Computed values

| crystal | case | functional | nearest-neighbour distance dNN of Ga (neighbour: S), charge +1 [angstrom] | magnitude of the Ga displacement from its lattice site for defect charge +1 [angstrom] |
|---|---|---|---|---|
| B1 lead monosulfide | gallium-on-lead substitution (GaPb) | r²SCAN+rVV10 | 2.30 | 0.68 |